First-principles data

- Al$_2$O$_3$ on arsenic-terminated (001) In$_{0.5}$Ga$_{0.5}$As, Al atom (bonded to 4 O at 1.77 to 1.78 Å; 4.5 Å into the amorphous Al2O3 from the interface) in a stack: hybrid DFT (HSE06) (remark: one small model of the interface; the alloy is an ordered stand-in) ground-state Al partial charge from intrinsic atomic orbitals 1.34 e
- Al$_2$O$_3$ on indium-terminated (001) InAs, Al atom (bonded to 5 O at 1.78 to 1.98 Å; 6.2 Å into the amorphous Al2O3 from the interface) in a stack: hybrid DFT (HSE06) (remark: one small model of the interface) ground-state Al partial charge from intrinsic atomic orbitals 1.31 e
- Al$_2$O$_3$ on gallium-terminated (001) GaAs, Al atom (bonded to 4 O at 1.75 to 1.81 Å; 1.0 Å into the amorphous Al2O3 from the interface) in a stack: hybrid DFT (HSE06) (remark: one small model of the interface) ground-state Al partial charge from intrinsic atomic orbitals 1.33 e
- a-Al$_2$O$_3$ on a-Si$_3$N$_4$, Al atom (bonded to 1 O at 1.78 Å and 3 N at 1.84 to 1.95 Å; 0.8 Å into the amorphous Si3N4 from the interface) in a stack: hybrid DFT (HSE06) (remark: one small model of the interface) ground-state Al partial charge from intrinsic atomic orbitals 1.21 e
- a-Al$_2$O$_3$/ML-MoS$_2$, Al atom (bonded to 4 O at 1.70 to 1.81 Å; 2.0 Å into the amorphous Al2O3 from the interface) in a stack: HSE06 on HSE06+D3(BJ) geometries (remark: one small model of the interface) ground-state Al partial charge from intrinsic atomic orbitals 1.33 e
- a-Al$_2$O$_3$ on a-SiO$_2$, Al atom (bonded to 4 O at 1.74 to 1.77 Å; 5.4 Å into the amorphous Al2O3 from the interface) in a stack: hybrid DFT (HSE06) (remark: one small model of the interface) ground-state Al partial charge from intrinsic atomic orbitals 1.34 e
- o-phase HfO$_2$(100) on an amorphous Al$_2$O$_3$ layer, Al atom (bonded to 5 O at 1.80 to 1.92 Å; 0.8 Å into the amorphous Al2O3 from the interface) in a stack: hybrid DFT (HSE06) (remark: one small model of the interface) ground-state Al partial charge from intrinsic atomic orbitals 1.27 e
- amorphous Al2O3 on amorphous InGaZnO4, Al atom (bonded to 3 O at 1.76 to 1.78 Å and 1 N at 1.82 Å; bonded to the added N; 0.5 Å into the amorphous Al2O3 from the interface) at an O vacancy with added NH (charge 0; 1.2 Å into the amorphous InGaZnO4 from the interface) in a stack: hybrid DFT (HSE06) (remark: one small model of the interface) ground-state Al partial charge from intrinsic atomic orbitals 1.27 e
- a-Al$_2$O$_3$ on a-In$_3$GaZn$_2$O$_8$, Al atom (bonded to 4 O at 1.74 to 1.82 Å; 4.8 Å from the defect's centre; 0.3 Å into the amorphous In3GaZn2O8 from the interface) at an O vacancy with added NH (charge +3; spin moment 1 μB; 1.0 Å into the amorphous In3GaZn2O8 from the interface) in a stack: hybrid DFT (HSE06) (remark: one small model of the interface; includes a wider rearrangement of the stack; atoms move off their sites) ground-state Al partial charge from intrinsic atomic orbitals 1.30 e
- amorphous Al$_2$O$_3$ film on ZnO(11$\bar{2}$0), Al atom (bonded to 4 O at 1.77 to 1.81 Å; 5.6 Å into the amorphous Al2O3 from the interface) in a stack: hybrid DFT (HSE06) (remark: one small model of the interface) ground-state Al partial charge from intrinsic atomic orbitals 1.35 e
- Al$_2$O$_3$ on (0001)-oriented GaN, Al atom (bonded to 6 O at 1.86 to 1.99 Å; 1.7 Å into the amorphous Al2O3 from the interface at the Ga face (0001) of GaN) in a stack: hybrid DFT (HSE06) (remark: one small model of the interface; the glass has partly ordered) ground-state Al partial charge from intrinsic atomic orbitals 1.29 e
- amorphous Al2O3 on amorphous InGa3Zn2O8, Al atom (bonded to 4 O at 1.81 to 2.23 Å; 1.6 Å from the defect's centre; 3.7 Å into the amorphous Al2O3 from the interface) at an O vacancy (charge 0; 5.2 Å into the amorphous Al2O3 from the interface) in a stack: hybrid DFT (HSE06) (remark: one small model of the interface) ground-state Al partial charge from intrinsic atomic orbitals 0.82 e